Calculated properties

* monoclinic TiSe2Br2 [No. 12], on the lattice of ZrSe2Br2: HSE03+SOC calculated direct band gap 1.555 eV
* cubic InPd3 [No. 221]: DFT (LDA) D(E) averaged from about 0.2 eV below to about 0.2 eV above EF 0.811 states/eV per atom, ⟨vF⟩ 3.587 10⁵ m/s
* SnSi3 [R3m], +1.6% biaxial strain in the (0001) plane: DFT-r2SCAN lattice parameter a 4.108 Å, c lattice constant 19.78 Å, D_calc 3.497 g/cm3, avg. NN distance rNN 2.429 Å, smallest first-neighbour distance of silicon 2.346 Å, distance from silicon to the furthest atom in its first coordination sphere 2.606 Å
* tetragonal NbWHfC3 [No. 107]: DFT-PBEsol (ρλ)_ab 8.039 10⁻¹⁶ Ω m², ρλ figure of merit for c-axis transport 7.956 10⁻¹⁶ Ω m², ν (Hill average) 0.231, polycrystalline P-wave velocity 6.926 km s⁻¹, polycrystalline shear wave velocity 4.096 km s⁻¹, Debye temperature derived from elastic moduli 606.3 K
* monoclinic Ag2K2CsH5 [No. 12]: DFT-HSE06 ΔHf 0.11 eV atom⁻¹
* CaCu2P2 [P-3m1]: PET-OMAD-S (machine-learned potential) V/N 16.8 Å^3/atom
* Mo [Im-3m]: rSCAN calculated Eg 0.00 eV [measured: band gap = 0 eV (a metal, no gap)]
* hexagonal Zn5Sr [No. 191]: r2SCAN+SOC ΔHf -0.23 eV atom⁻¹
* tetragonal SnGa4Sb2Te [No. 121], at 8 GPa: DFT-PBEsol (remark: without LO-TO splitting) maximum zone-center phonon frequency (no LO-TO splitting) 268 cm⁻¹
* rhombohedral AlGaNP [No. 160], +0.5% biaxial strain in the (0001) plane: DFT-PBEsol elastic strain energy 0.503 meV per atom, mean biaxial stress (tension positive) 1.068 GPa
* rhombohedral ZnAg3CuHf [No. 160]: DFT-r2SCAN (remark: without LO-TO splitting) maximum zone-center phonon frequency (no LO-TO splitting) 310 cm⁻¹
* V2AgCu [P4mm]: rev-vdW-DF2 V/N 14.2 Å^3/atom
* monoclinic MoTi2C [No. 12]: MACE-MPA-0 (machine-learned potential) bulk modulus B 175 GPa
* tetragonal zinc molybdate [No. 88]: DFT (LDA) (remark: doubtful: it relaxed to a cell whose proportions differ from the given one's by over 8%) lowest zone-center optical phonon frequency (negative if imaginary) -31.61 cm⁻¹
* monoclinic Sb4O2S2TeSe [No. 8]: BEEF-vdW orientationally averaged effective hole mass (harmonic average) 0.645 m₀, alloy formation enthalpy from the C2/m parent compounds Sb2OSSe and Sb2OSTe 2.068 meV per atom
* monoclinic K3BAs2 [No. 15]: MACE-MPA-0 (machine-learned potential) V/N 31.0 Å^3/atom
* tetragonal Zn2AuMgSe4 [No. 121]: HISS D(E) averaged from about 0.2 eV below to about 0.2 eV above EF 0.489 states/eV per atom
* W3Ag [Immm]: EAM (force field) (remark: doubtful: it relaxed to a cell whose proportions differ from the given one's by over 8%) V/N 16.6 Å^3/atom
* B2 MgAu, +1.5% biaxial strain in the (001) plane: HSE12+SOC D(E) averaged from about 0.2 eV below to about 0.2 eV above EF 0.240 states/eV per atom, ⟨vF⟩ 15.43 10⁵ m/s
* monoclinic tungsten mononitride [No. 8]: DFT-PBEsol D(E) averaged from about 0.2 eV below to about 0.2 eV above EF 0.131 states/eV per atom, orientationally averaged unscreened plasma frequency 2.362 eV, directionally averaged resistivity–mean free path product 41.55 10⁻¹⁶ Ω m²
* tetragonal CaBaH2N2 [No. 109]: DFT (LDA) (remark: doubtful) orientationally averaged effective hole mass (harmonic average) 0.840 m₀
* monoclinic InBiNa2Te4 [No. 10]: DFT-HSE06 ΔHf -0.62 eV atom⁻¹
* BeCa3O4 [I-42m]: DFT-PBEsol (remark: without LO-TO splitting) maximum zone-center phonon frequency (no LO-TO splitting) 595 cm⁻¹
* Al3InPAs3 [Cm]: DFT-r2SCAN V/N 18.8 Å^3/atom